Simulation summary

Within PBEsol, rhombohedral Co₁₇Th₂ in R3̄m, no. 166 (-1.5% axial strain in the [112̄0] direction) is found to have a near-Fermi-level density of states (DOS, window half-width ≈ 0.4 eV) of 1.227 states/eV per atom, a spin polarisation of the electronic states near the Fermi level of -57.67 %, a largest local magnetic moment (spin contribution) of 1.607 μB, a strain energy E_s of 1.915 meV/atom and a σ_uniaxial (tensile > 0) of -3.181 GPa.
Within LDA, trigonal Au₃BiCu₃Sn₅ in P3m1, no. 156 (ε_biax = +2.4% in the (0001) plane, all other strains zero) is found to have a near-Fermi-level density of states (DOS, window half-width ≈ 0.4 eV) of 0.380 states/eV per atom.
hexagonal B₅P₆Sc in P6̄2m, no. 189 (at 2 gigapascals) was studied in PBE+D3(BJ), where its near-Fermi-level density of states (DOS, window half-width ≈ 0.4 eV) equals 0.145 states/eV per atom.
tetragonal Ag₂Cu₇Pd₃ in P4̄m2, no. 115 was studied in PBEsol (remark: doubtful), where its near-Fermi-level density of states (DOS, window half-width ≈ 0.4 eV) equals 0.349 states/eV per atom.